DFT results

| Formula | Space group | System | Theory | Energy of formation [eV/atom] | measured |
|---|---|---|---|---|---|
| Ti2SiGe | Pmmm, No. 47 | - | DFT-PBE | -0.48 | - |
| Nb2S3Se | P-3m1, No. 164 | - | PBE+D3(BJ) | -1.08 | - |
| Cu2ZnSnSe4 | I-42m, No. 121 | - | DFT-PBEsol | -0.37 | Cu2ZnSnSe4 (I-4): formation enthalpy -391.91 kJ/mol (298 K, calorimetry from elements) |
| In2AlSb3 | Imm2 | - | DFT-PBEsol | -0.09 | - |
| NbW5IrPt | Pmm2, No. 25 | - | DFT (r2SCAN) | -0.06 | - |
| Mo2SSe3 | - | two-dimensional crystal | DFT-PBE | -0.73 | - |
| TiWCN | R3m, No. 160 | - | DFT-PBEsol | -0.85 | - |
| Zr4GeSb7 | Pm | - | PET-MAD-S 1.6 (machine-learned potential) | -0.63 | - |